{"compound": "a-SiO2 (4.1 OH/nm²)", "system": "reaction MoOF4 → MoOF3* + F* at a full inhibitor layer of (dimethylamino)trimethylsilane (bound by SiMe3(NMe2) + H* → SiC3H9* + C2H7N; 2.8 per nm²), less one molecule per cell,, simulation cell cross-section 1.45 nm²", "method": "r2SCAN+rVV10", "remark": "not checked against measurements; an unconfirmed saddle; one patch of a glass that a learned potential made; the slab has a lower form", "transition-state level, with the zero of energy at the separated reactants [eV]": 0.04, "transition-state energy relative to the adsorbed state [eV]": 0.88, "shift of the transition-state energy by the inhibitor, inhibited less uninhibited surface, each at its best site [eV]": 0.29}
{"compound": "NiH", "space_group": "Fm-3m", "method": "PBEsol + Boltzmann transport with electron-phonon scattering", "remark": "the same calculation in r2SCAN missed its lab check", "phonon contribution to the electrical resistivity at 295 K [μΩ·cm]": 4.01, "electron mean free path at 295 K, ρλ/ρph [nm]": 17.2}
{"compound": "monoclinic HfO2", "space_group": "P21/c", "system": "V on Hf's site, charge +1, no free-carrier scattering, 1e20 defects/cm³", "method": "r2SCAN + T-matrix and Boltzmann transport", "remark": "this method missed its lab check on dopants that give free carriers; the host's anharmonic force constants fit less well than usual", "mode-averaged phonon scattering rate at 1.5 THz due solely to defect-induced mass disorder [ns⁻¹]": 0.54, "mode-averaged phonon scattering rate at 2 THz due solely to defect-induced mass disorder [ns⁻¹]": 1.7, "mode-averaged phonon scattering rate at 3 THz due solely to defect-induced mass disorder [ns⁻¹]": 10, "mode-averaged phonon scattering rate at 4 THz due solely to defect-induced mass disorder [ns⁻¹]": 34, "mode-averaged phonon scattering rate at 6 THz due solely to defect-induced mass disorder [ns⁻¹]": 48, "mode-averaged phonon scattering rate at 8 THz due solely to defect-induced mass disorder [ns⁻¹]": 28}
{"compound": "wurtzite AlN co-doped with Mg (4.17% of cation sites) and Ti (4.17% of cation sites)", "system": "zero stress, single Al44Mg2Ti2N48 SQS, lowest-energy unconstrained switching path found, 48 f.u. reversed", "method": "HSE06 on r2SCAN+rVV10 geometries", "computed energy gap (at the transition state) [eV]": 4.09}
{"compound": "the gas-phase dissociative ionization e⁻ + Ni(C2H4)(CO)3 → Ni(CO)3⁺ + C2H4 + 2 e⁻", "method": "ωB97M-V//ωB97X-D3(BJ)", "remark": "not checked against measurements; far from the other functionals; the double hybrid and the other functionals disagree", "thermodynamic energy threshold E_thr at 0 K [eV]": 8.20}
{"compound": "COH(a) → OH(a) + C(a) on the rhodium (111) surface", "method": "RPBE//rev-vdW-DF2", "remark": "not checked against measurements", "surface reaction energy ΔE, each adsorbate in its own cell [eV]": 0.81}
{"compound": "gas-phase reaction SeH(SMe) → SeH + SMe", "method": "PBE0-D3(BJ)", "remark": "not checked against measurements", "bond-breaking enthalpy at 298 K [kJ mol⁻¹]": 233.0, "ΔS_rxn at 298 K and 1 bar [J/(mol K)]": 135}
{"compound": "Zn-doped anatase TiO2 with 1 Zn substituting for Ti and 1 oxygen vacancy per 8 formula units", "system": "lowest-energy configuration in the search, zero-stress geometry, symmetry Cm", "method": "HSE06 on r2SCAN+rVV10 geometries", "remark": "not checked against measurements", "computed energy gap [eV]": 3.91}
{"compound": "pristine Ru(0001)", "system": "reaction RuO4 → RuO3* + O* at a full inhibitor layer of butanethiol (bound by BuSH → C4H9S* + ½ H2; 5.7 per nm²), lateral cell area 1.57 nm², under 10 Pa of gas", "method": "transition-state theory on rev-vdW-DF2//r2SCAN+rVV10", "remark": "not checked against measurements; each molecule is taken to wait as the bound ion; from a constrained structure, not a true saddle; the adsorbed precursor is ionized, so this holds only at about one per cell; the inhibitors move aside, over an unknown barrier; the rate leaves out the wait in a deeper state, so may be far too fast; the top may be a constrained point on the way into the layer; with estimated vibrations", "log10 k_fwd (k_fwd in s⁻¹, adsorbed reactant) at 250 °C": -2.9}
{"compound": "formation of Si(OH)(OSiH3)2(OP(O)(OH)2) and SiH3(NH2) from H3PO4 and Si(OH)(OSiH3)2(NHSiH3) in water", "system": "purely implicit solvation in pure water, undissociated molecules at 1 M", "method": "ωB97M-V/SMD//B3LYP-D4", "remark": "checked against only a few measurements", "Gibbs free energy of reaction at 25 °C [kJ mol⁻¹]": -32.0, "change in electronic energy on reaction [kJ mol⁻¹]": -37.1}
{"compound": "h-BN", "space_group": "P63/mmc", "system": "vacancy of B next to interstitial H, at the measured lattice, charge 0, spin 1, about C2v symmetry, nucleus: N with 3 B at 1.44 to 1.45 Å, 2.36 Å from the atom with the most spin, mean of 2 alike, the higher in isotropic coupling's size of 2 such", "method": "HSE06", "remark": "the sign means little, as η is near 1", "¹⁴N quadrupole coupling constant e²qQ/h [MHz]": 0.39, "ηQ": 0.95}
{"compound": "tetragonal BaTiO3", "space_group": "P4mm", "system": "Cr_i", "method": "HSE06", "remark": "the perfect host is probably unstable at 0 K; this charge state isn't settled", "dNN(Cr–O) at q = +6 [Å]": 1.59, "dNN(Cr–O) at q = +5 [Å]": 1.71, "dNN(Cr–O) at q = +4 [Å]": 1.74, "dNN(Cr–O) at q = +3 [Å]": 1.85, "dNN(Cr–O) at q = +2 [Å]": 1.95}
{"compound": "the gas-phase dissociative ionization e⁻ + Rh(dmae) → Rh + dmae⁺ (rearranged) + 2 e⁻", "system": "dmae: 2-dimethylaminoethoxo", "method": "r2SCAN-D4//ωB97X-D3(BJ)", "remark": "not checked against measurements; a ground state's spin is unsure; an atom's spin-orbit lowering may be too small", "thermodynamic energy threshold E_thr at 0 K [eV]": 8.30}
{"compound": "dissociation of SnCl2(NH2)⁻ into SnCl(NH2) and Cl⁻ in the gas phase", "method": "ωB97M-V//ωB97X-D3(BJ)", "remark": "not checked against measurements", "dissociation energy at 0 K [eV]": 1.76}
{"compound": "Co-substituted Σ5 (310)[001] STGB (Ni site) of CsCl-type NiAl", "system": "segregant areal density 3.86 nm^-2", "method": "LDA + Landauer transport", "remark": "the same calculation in r2SCAN missed its lab check on pure metals' clean boundaries; the solute hardly binds there; the solute's site lies off the boundary plane; what a magnetic solute adds depends strongly on the functional; the functionals differ on the solute's moment; may not be converged; its magnetic state is unsure", "spin-up areal resistance [fΩ m²]": 1.32, "RA_↓ [fΩ m²]": 1.39}
{"compound": "β-Si3N4(0001) covered with NH2 (6.0 nm⁻²) and NH (6.0 nm⁻²)", "system": "band of the rock of SiH3 bonded to N (the lower in wavenumber of 2 such; one mode per cell) at the reacting site after the step N-H* + SiH3(NiPr2) → N-SiH3* + HNiPr2, supercell cross-section 1.5 nm²", "method": "PBEsol", "remark": "not checked against measurements; the product may have lower forms; rough, from few k-points", "per-cell infrared absorption intensity summed over x and y in the surface plane [km/mol]": 77}